Simulation summary

## ZrCu2P2 (P-3m1)
PBEsol results
V/N: 15.0 Å³/atom